Simulation summary

Calculations on PHF2 (P212121) with PET-MAD-S 1.6+D3(BJ) (machine-learned potential) yield a V/N of 13.1 A^3/atom.
With SevenNet-l3i5 (machine-learned potential), we obtain for Sn3SSeTe (#156) (keeping the Pb3SSeTe lattice) a bulk modulus B0 of 22 GPa.
With GGA-PBEsol, we obtain for CdZn3Se2Te2 (Pm) (at 0.5 GPa) a V/N of 26.2 A^3/atom.
With PBE+D3(BJ), we obtain for HgPBr (#8) (+1.5% biaxial (001) strain at constant perpendicular cell length) an electronic density of states near the Fermi level (within about 0.2 eV) of 0.096 states/eV per atom, a strain energy of 3.467 meV/atom and a mean biaxial stress (tension positive) of 1.332 GPa.
Calculations on indium phosphide (under uniaxial strain of +1% in the [111] direction) with RPBE yield a directional harmonic mean hole mass ⟨1/mh*⟩⁻¹ of 0.091 mₑ, a strain energy of 0.687 meV/atom and a tension-positive uniaxial stress of 0.978 GPa. When unstrained InP (F-43m) is measured, the hole mass is 0.6 m_e (300 K).
With PET-OMat-S (machine-learned potential), we obtain for ZnPbS2 (#160) an elastic stiffness c11 of 63.93 GPa, an elastic stiffness c12 of 29.84 GPa, an elastic stiffness c13 of 19.37 GPa, an elastic stiffness c33 of 46.01 GPa and an elastic stiffness c44 of -12.15 GPa.
With GGA-PBEsol, we obtain for HfZrO4 (#123) (keeping the ZrTiO4 lattice) a calculated direct band gap of 3.533 eV.
Calculations on Fe3Mn (#12) ((001) in-plane biaxial strain of -1%) with PET-OMat-S (machine-learned potential) yield a strain energy of 1.062 meV/atom and a mean biaxial stress (tension positive) of -1.104 GPa.
Calculations on NbTaP2 (#44) ((010) in-plane biaxial strain of -2.4%) with SevenNet-0 (machine-learned potential) yield a V/N of 15.7 A^3/atom.
Calculations on VGaHg4O8 (#22) with PET-OMAD-S+D3(BJ) (machine-learned potential) yield a Voigt–Reuss–Hill shear modulus of 17.01 GPa, a VRH Young's modulus of 47.51 GPa, an isotropic Poisson ratio (VRH) of 0.396, a polycrystalline longitudinal elastic wave velocity vl of 3.348 km s⁻¹, a S-wave velocity of the polycrystalline material of 1.389 km s⁻¹ and a θD^el of 193.5 K.
Calculations on CoMnB2 (#11) with GGA-PBE yield a V/N of 8.0 A^3/atom.
Calculations on SnSi2Ge3 (#9) with GGA-PBE yield a formation enthalpy of 0.05 eV atom⁻¹.